When the band of the antisymmetric N-C stretch of CH3 bonded to N (mixed with the rock of CH3 bonded to N; the higher in wavenumber of 2 such; 2 modes per cell) at the reacting site after the step O-Mo(NMe2)3* → O-MoH(NMe2)2* + MeN=CH2 (earlier: Mo(NMe2)4 binds at O-H and loses NMe2 as HNMe2) on low-cristobalite SiO2(101) (single-silanol coverage: 4.9 nm⁻²) (1.6 nm² surface cell) is calculated with DFT-PBEsol (remark: such values missed their lab check in r2SCAN+rVV10; the product may have lower forms), the harmonic band position averaged over modes with intensities as weights is 1170 1/cm.